Calculated properties

compound & symmetry & method & formation energy per atom [eV atom⁻¹] \\
\hline
CsPt$_{9}$AgGeSb$_{2}$ & Amm2 & r²SCAN & -0.28 \\